Task: estimate the vdW-DF3-opt1 result for Ba3MgSe4 (space group Pm-3m, No. 221) (remark: doubtful: the cell and its end members may not have kept one structure).
Answer: energy of mixing ΔE_mix (reference states: MgSe and BaSe, both in space group Fm-3m) 183.1 meV/atom

Task: estimate the PBEsol result for BaMg3Se4 (space group Pm-3m, No. 221) (remark: doubtful: the cell and its end members may not have kept one structure).
Answer: energy of mixing ΔE_mix (reference states: MgSe and BaSe, both in space group Fm-3m) 276.8 meV/atom